Computed values

ωB97X-D3(BJ) predicts that the transition state for gas-phase ligand exchange between Ta(CH3)3Cl2 and Si2H6 to give TaH(CH3)2Cl2 and CH3SiH2SiH3 (S = 0 pathway) has a r_Si–C (forming bond) of 2.22 Å and a Mayer bond order of the forming Si-C bond of 0.55.

transition-state theory on r²SCAN+rVV10 gives one NH3 molecule in organosilicate glass (SiCOH) with CH3/Si = 1/3 (Si30C10O55H30 model) (at the migration bottleneck of one glass model, centred 1.25 Å from the nearest atom before gas insertion, tightest contact 2.10 Å from guest H to host O) (remark: not checked against measurements; the glass is a bond-switching model; a lower path may be missing; uncertain by an order of magnitude or more; a real film may be far more permeable) a decimal logarithm of the permeability P (mol m⁻¹ s⁻¹ Pa⁻¹) of that simulation cell in the dilute-gas limit at 200 °C of -19.4 and a decimal logarithm of the permeability P (mol m⁻¹ s⁻¹ Pa⁻¹) of that simulation cell in the dilute-gas limit at 400 °C of -18.0.

RPBE//rev-vdW-DF2 predicts that an adlayer of CH3O on Al-terminated Al3Ti(110) (1.4 nm² cell) (remark: not checked against measurements; the surface itself rearranges; may be far too high, as forms that rebuild the surface were set aside) has a Ē_f per adsorbate (θ = 12.9 nm⁻², zero of energy: CH4(g), H2O(g), H2(g)) of 1.11 eV.

RPBE gives Ru (hcp) sigma-7 (21-30)[0001] symmetric tilt boundary containing Mo (1 solute atom per 0.61 nm²) (remark: the same calculation in r2SCAN missed its lab check) a lowest segregation energy, referenced to a substitutional site in bulk Ru (negative values favour segregation) of -0.36 eV.

DFT (r2SCAN) predicts that an In atom (bonded to 6 O; 3.82 Å from the defect) at an O vacancy holding one H (charge +1; as H on metal; the missing O was bonded to 4 In; nearest metals In at 2.0 Å, In at 2.1 Å, In at 2.2 Å, In at 2.8 Å and In at 3.7 Å) in amorphous In-Ga-Zn oxide (In:Ga:Zn = 4:1:1) (remark: not checked against measurements; a learned potential made the glass; without the cell's charged background, about 0.2 eV higher per unit of positive charge; with the core hole its sign may differ) has an initial-state contribution to the In 1s binding energy shift from the average over In atoms in the defect-free film of -0.13 eV and a ΔEB(In 1s, initial state) with respect to the same site in the defect-free cell of 0.44 eV.

DFT (r2SCAN) predicts that interstitial H near the interface of amorphous HfO2 on amorphous In3GaZn2O8 (6.2 Å into the amorphous HfO2 from interface 2, bonded to 1 O at charge +1, bonded to 3 Hf at charge -1) (remark: one site in one model; the H stays a proton, with its electrons on the stack's own atoms; a charge may be bound only by the small cell; the same calculation in HSE06 missed its lab check) has a U_eff = E(q+1) + E(q−1) − 2E(q) at q = 0 of -3.94 eV.

r²SCAN+rVV10 predicts that antipolar orthorhombic (Pbca) ZrO2 with Mg on 3.12% of the cation sites and compensating vacancies on 1.56% of the O sites (clamped to the polar phase's (111) plane at +1% biaxial strain, in its own lowest orientation, one quasi-random Zr31MgO63 cell) has an ECN of Mg of 5.8, an average first-shell bond length of Mg of 2.147 Å, an ECN of Zr of 6.7, an average first-shell bond length of Zr of 2.155 Å, an ECN of O of 3.4 and an average first-shell bond length of O of 2.153 Å.

rev-vdW-DF2 gives the Al-terminated Al3Ta(110) slab with one Cl atom substituted for Al in its uppermost atomic plane (Cl displaced from the lattice site after relaxation) a perpendicular height of chlorine measured from the outermost atoms of the clean surface of 1.18 Å, a Cl off-centering distance of 1.93 Å, a nearest-neighbor Cl–Al distance of 2.22 Å, a Bader effective charge of Cl of -0.80 e and a maximum host-atom displacement of 0.23 Å.

RPBE//rev-vdW-DF2 gives Mo(110) with adsorbed AlBr (remark: the same calculation in rev-vdW-DF2 missed its lab check; some starts fell apart, so it may be short-lived) an energy of adsorption (negative = exothermic) of -2.41 eV and an E_form (ref. Al(s), HBr(g), H2(g)) of -2.10 eV.

HSE06 (partly with r²SCAN force constants) + T-matrix and Boltzmann transport gives Si on Ga's site in zinc-blende GaSb in F-43m (charge +1, no free-carrier scattering, 1e20 defects/cm³) (remark: the same calculation in r2SCAN missed its lab check on dopants that give free carriers; the defect's scattering is probably a little low) a mean defect scattering rate of 0.5 THz phonons of 0.0090 ns⁻¹, a mean defect scattering rate of 1 THz phonons of 0.19 ns⁻¹, a mean defect scattering rate of 1.5 THz phonons of 4.2 ns⁻¹, a mean defect scattering rate of 2 THz phonons of 25 ns⁻¹ and a mean defect scattering rate of 3 THz phonons of 25 ns⁻¹.

PBEsol on r²SCAN+rVV10 geometries predicts that F-doped, Ti-deficient anatase TiO2 (4 F_O + 1 V_Ti in 16 f.u.) (stress-free C2 structure, lowest-energy arrangement identified, parent anatase axes, a ≤ b) (remark: not checked against measurements) has a mean Born effective charge Z*aa of F of -1.80 e, a ⟨Z*bb⟩ of F of -1.80 e and an average dynamical effective charge of fluorine in the c direction of -1.29 e.

r²SCAN with spin–orbit coupling gives LuNiPb in P-62m, #189 (crystal structure from r2SCAN) a ⟨vF⟩ of 4.72 ×10⁵ m/s.